[rev-vdW-DF2//r2SCAN+rVV10] bare (110) face of tungsten, reaction LaCp3 → C15H14La* + H* (by C-H scission; LaCp3 = tris(cyclopentadienyl)lanthanum) at a full inhibitor layer of (dimethylamino)trimethylsilane (bound by SiMe3(NMe2) → SiC5H14N* + ½ H2; 2.0 per nm²), less one molecule per cell,, 1.48 nm² cell (remark: not checked against measurements; a higher saddle may lie on the way; an unconfirmed saddle): transition-state level, with the zero of energy at the separated reactants = -1.73 eV, energy barrier with respect to the adsorbed state = 0.53 eV, inhibitor-induced shift in transition-state energy (inhibited minus uninhibited surface, each at its best site) = 1.23 eV
[r2SCAN+rVV10] a-HfO₂ (6.7 OH/nm²), reaction O-H* + Hf(NEtMe)4 → O-Hf(NEtMe)3* + HNEtMe (Hf(NEtMe)4 = tetrakis(ethylmethylamido)hafnium) at a full inhibitor layer of bis(dimethylamino)dimethylsilane (bound by SiMe2(NMe2)2 + H* → SiC4H12N* + C2H7N; 1.7 per nm²), 1.19 nm² cell (remark: not checked against measurements; a surface atom is drawn up, over an unknown barrier; an unconfirmed saddle; one patch of a glass that a learned potential made): transition-state level, with the zero of energy at the separated reactants = 0.76 eV, inhibitor-induced shift in transition-state energy (inhibited minus uninhibited surface, each at its best site) = 2.92 eV
[r2SCAN+rVV10] bare (10-10) face of ruthenium, reaction Ru(EtCp)2 → Ru(EtCp)* + EtCp* (Ru(EtCp)2 = bis(ethylcyclopentadienyl)ruthenium) at a full inhibitor layer of aniline (bound by aniline → C6H6N* + ½ H2; 3.3 per nm²), 0.92 nm² cell (remark: not checked against measurements; from a constrained structure, not a true saddle; r2SCAN+rVV10's magnetism here may be an artefact; the inhibitors move aside, over an unknown barrier): transition-state level, with the zero of energy at the separated reactants = 4.80 eV, inhibitor-induced shift in transition-state energy (inhibited minus uninhibited surface, each at its best site) = 7.88 eV
[rev-vdW-DF2//r2SCAN+rVV10] clean TiN(100) surface, reaction [C6H6N]* + MoOCl4 → Cl* + [C6H6N]MoOCl3 at a full inhibitor layer of aniline (bound by aniline → C6H6N* + ½ H2; 4.5 per nm²), 1.78 nm² cell (remark: not checked against measurements; other bonds change too; the top may be a constrained point on the way into the layer): transition-state level, with the zero of energy at the separated reactants = 0.05 eV
[r2SCAN+rVV10] a-SiO₂ (4.1 OH/nm²), reaction O-[C3H9Si]* + ZrCp(NMe2)3 → O-Zr(C5H5)(NMe2)2* + [C3H9Si]NMe2 (ZrCp(NMe2)3 = (cyclopentadienyl)tris(dimethylamido)zirconium) at a full inhibitor layer of (dimethylamino)trimethylsilane (bound by SiMe3(NMe2) + H* → SiC3H9* + C2H7N; 2.8 per nm²), less one molecule per cell,, 1.45 nm² cell (remark: not checked against measurements; a higher saddle may lie on the way; from a constrained structure, not a true saddle; one patch of a glass that a learned potential made; the slab has a lower form): transition-state level, with the zero of energy at the separated reactants = 1.96 eV, energy barrier with respect to the adsorbed state = 2.70 eV
[rev-vdW-DF2//r2SCAN+rVV10] bare Cu(111), reaction Ru(EtCp)2 → C14H17Ru* + H* (by C-H scission; Ru(EtCp)2 = bis(ethylcyclopentadienyl)ruthenium) at a full inhibitor layer of (dimethylamino)dimethyl(octyl)silane (bound by SiMe2(nOct)(NMe2) → SiC12H28N* + ½ H2; 1.3 per nm²), 1.48 nm² cell (remark: not checked against measurements; an unconfirmed saddle; the inhibitors move aside, over an unknown barrier): transition-state level, with the zero of energy at the separated reactants = 1.23 eV, energy barrier with respect to the adsorbed state = 1.91 eV, inhibitor-induced shift in transition-state energy (inhibited minus uninhibited surface, each at its best site) = 0.89 eV
[HSE06-D3(BJ)//r2SCAN+rVV10] amorphous Si₃N₄ with surface densities of 4.3 NH₂ and 4.3 NH per nm², reaction [C7H5O2]* + Hf(NMe2)4 → NMe2* + [C7H5O2]Hf(NMe2)3 (Hf(NMe2)4 = tetrakis(dimethylamido)hafnium) at a full inhibitor layer of benzoic acid (bound by PhCOOH + NH2* → C7H5O2* + NH3; 4.3 per nm²), 1.16 nm² cell (remark: not checked against measurements; from a constrained structure, not a true saddle; its edge-sharing tetrahedra may be unusually reactive; one patch of a glass that a learned potential made; the slab has a lower form): transition-state level, with the zero of energy at the separated reactants = 9.26 eV, energy barrier with respect to the adsorbed state = 10.06 eV